Simulation summary

formula	symmetry	theory	density ρ [g/cm^3]	energy relative to competing phases [meV/atom]	cohesive energy per atom [eV per atom]
triclinic Li8Sr8Mg2Ga8Al13SiN31	#1	r²SCAN	4.26	30	4.65